{"compound": "Ni3Pt2Pd3", "space_group": "R3m", "method": "r²SCAN", "cell volume per atom [Å^3/atom]": 13.7}
{"compound": "Ga5InP2Sb4", "space_group": "P3m1", "system": "under biaxial strain of -1.5% in the (0001) plane", "method": "r²SCAN", "strain energy per atom [meV per atom]": 5.355, "avg. in-plane stress (+ = tension) [GPa]": -2.105}
{"compound": "Ge4SSeTe2", "space_group": "P4/mmm", "method": "GGA-PBEsol", "E_form [eV atom⁻¹]": -0.10}
{"compound": "In3Cd2ZnNb", "space_group": "C2/m", "method": "HSE", "computed band gap [eV]": 0.00}
{"compound": "MnNaKCl6", "space_group": "C2", "system": "++− spin pattern", "method": "PBEsol+U", "remark": "doubtful", "energy relative to the ferromagnetically initialized state [meV per Mn atom]": 0.607}
{"compound": "Li5PSe", "space_group": "P4/mmm", "method": "HSE", "E_form [eV atom⁻¹]": -0.99}
{"compound": "GaPt3Y4", "space_group": "Pmm2", "system": "under biaxial strain of +1% in the (001) plane", "method": "GGA-PBEsol", "cell volume per atom [Å^3/atom]": 22.0}
{"compound": "ZnN6", "space_group": "C2", "system": "P = 2 GPa", "method": "GGA-PBEsol", "strong-absorption edge at α = 10 × 10⁴ cm⁻¹ [eV]": 3.775, "reflectivity R(λ = 589 nm) [%]": 14.51, "refractive index n (λ = 589 nm)": 2.231, "imaginary refractive index (589 nm)": 0.000, "refractive index n (λ = 193 nm)": 0.883, "imaginary refractive index (193 nm)": 1.826}
{"compound": "InCo6Fe5", "space_group": "Immm", "system": "under biaxial strain of +0.8% in the (001) plane", "method": "HISS", "N(E) within ~0.4 eV of E_F [states/eV per atom]": 0.170, "degree of spin polarisation around E_F [%]": 26.52, "maximum spin magnetic moment on a single atom [Bohr magnetons]": 3.341}
{"compound": "Hg2Zn4SeTe5", "space_group": "P3m1", "method": "PET-OMAD-S+D3(BJ) (machine-learned potential)", "elastic stiffness coefficient c44 [GPa]": 15.53, "Voigt-Reuss-Hill Poisson ratio ν_VRH": 0.344, "longitudinal sound velocity v_l (polycrystalline) [km/s]": 3.332, "S-wave velocity of the polycrystalline material [km/s]": 1.625, "Debye temperature from elastic wave velocities [K]": 178.8}
{"compound": "Al4NiPtRu2", "space_group": "P4mm", "method": "r²SCAN", "N(E) within ~0.2 eV of E_F [states/eV per atom]": 0.379}
{"compound": "Mg2Cd5Te7", "space_group": "R3m", "system": "-2.4% [0001] uniaxial strain, lateral dimensions fixed", "method": "GGA-PBEsol", "computed band gap [eV]": 0.98}